According to RPBE, interstitial C at the (101)[010] symmetric tilt grain boundary in θ-CuAl2 (1.08 solute atoms per nm²) (remark: not checked against measurements; a lower structure of the clean boundary exists) has a minimum E_seg with respect to an equivalent bulk CuAl2 site (negative if bound) of -0.62 eV.